C18H18Br2N2O2 [P-1], at 2 GPa | r²SCAN+D3(BJ) | directionally averaged hole effective mass (harmonic mean) 1.965 m_0
C9H14Br6N2O4 [P21], on the lattice of C9H14Cl6N2O4 | rVV10 (remark: doubtful) | directionally averaged hole effective mass (harmonic mean) 6.464 m_0
RbAlSe2O8 [P-3m1], at 8 GPa | PBEsol (remark: doubtful) | directionally averaged hole effective mass (harmonic mean) 2.626 m_0
C10H6Cl2N2S2 [P-1], at 2 GPa | SCAN+rVV10 | directionally averaged hole effective mass (harmonic mean) 3.910 m_0
Ti2SiGeO8 [Pmma] | PBEsol | directionally averaged hole effective mass (harmonic mean) 1.758 m_0
C6N6Te3 [P2_1/m] | LDA | directionally averaged hole effective mass (harmonic mean) 0.552 m_0
Cs2Cu2Cd2Se3S [Cm], +2.25% uniaxial strain along [100], other dimensions held | r2SCAN | directionally averaged hole effective mass (harmonic mean) 1.471 m_0 | strain energy 1.609 meV atom⁻¹ | σ (uniaxial, tension positive) 0.762 GPa
Cu2SiSe3 [P2_1/c], +1.5% biaxial strain in the (001) plane, other dimensions held | r2SCAN | directionally averaged hole effective mass (harmonic mean) 1.261 m_0
Sb4SSe3Te2 [R3m] | r²SCAN+rVV10 | directionally averaged hole effective mass (harmonic mean) 1.540 m_0
SiH3F2NOS [P-1], at 0.5 GPa | rev-vdW-DF2 (remark: doubtful) | directionally averaged hole effective mass (harmonic mean) 3.534 m_0
CsKSF6 [P312] | r2SCAN (remark: doubtful) | directionally averaged hole effective mass (harmonic mean) 4.384 m_0
RbHg2ScTe4 [I222], +2.25% shear strain between [010] and [100] | r2SCAN | directionally averaged hole effective mass (harmonic mean) 1.506 m_0 | strain energy 0.696 meV atom⁻¹ | shear stress component 0.248 GPa
silver aluminium selenide [P3m1] | PBEsol | directionally averaged hole effective mass (harmonic mean) 0.499 m_0
SrSnSb2O8 [C2/m] | PBEsol (remark: doubtful) | directionally averaged hole effective mass (harmonic mean) 2.689 m_0
SrCa3Ge4O12 [Pm] | r2SCAN | directionally averaged hole effective mass (harmonic mean) 1.944 m_0
Sc2Bi4O9 [C2/m] | PBEsol | directionally averaged hole effective mass (harmonic mean) 0.865 m_0
C6HI2N3O6 [C2], at 1.5 GPa | TASK (remark: doubtful) | directionally averaged hole effective mass (harmonic mean) 2.316 m_0
CaPAsO6 [P312] | r2SCAN (remark: doubtful) | directionally averaged hole effective mass (harmonic mean) 6.104 m_0
RbPbP [P6_3mc], on the lattice of RbPbAs | r2SCAN | directionally averaged hole effective mass (harmonic mean) 0.534 m_0
GaSiO3 [P-31m] | BLYP | directionally averaged hole effective mass (harmonic mean) 0.533 m_0
C40H42 [P-1], at 1 GPa | r²SCAN+D3(BJ) (remark: doubtful) | directionally averaged hole effective mass (harmonic mean) 2.850 m_0
C9H9ClO3 [P21], at 1 GPa | MS0 | directionally averaged hole effective mass (harmonic mean) 2.271 m_0
SiSSe [P2_1/c] | rMS-RPBEl (remark: doubtful) | directionally averaged hole effective mass (harmonic mean) 1.752 m_0
Al4SiO4 [Cmc2_1] | r2SCAN (remark: doubtful) | directionally averaged hole effective mass (harmonic mean) 4.415 m_0
KHg2PSe4 [I222] | r2SCAN | directionally averaged hole effective mass (harmonic mean) 0.334 m_0
Cu2HgHfS3Se [Cm] | PBEsol (remark: doubtful) | directionally averaged hole effective mass (harmonic mean) 0.576 m_0
ScAgSn2Se4 [P1] | PBEsol (remark: doubtful: the gap is so narrow that the bands may be inverted) | directionally averaged hole effective mass (harmonic mean) 0.261 m_0
CdPb2ZnO4 [Imm2], at 2.5 GPa | PBEsol (remark: doubtful) | directionally averaged hole effective mass (harmonic mean) 1.095 m_0
Lu2ScAlO6 [C2/m] | N12 | directionally averaged hole effective mass (harmonic mean) 1.242 m_0
C8H4N2S2 [P21/c], at 6 GPa | rVV10 | directionally averaged hole effective mass (harmonic mean) 1.734 m_0
CaCdOS [P6_3mc], +1.5% uniaxial strain along [0001] | r2SCAN | directionally averaged hole effective mass (harmonic mean) 0.563 m_0
ScSiGeTaO8 [I-4m2], +0.8% biaxial strain in the (001) plane | r2SCAN | directionally averaged hole effective mass (harmonic mean) 2.886 m_0 | strain energy 1.394 meV atom⁻¹ | average in-plane stress (tensile positive) 2.975 GPa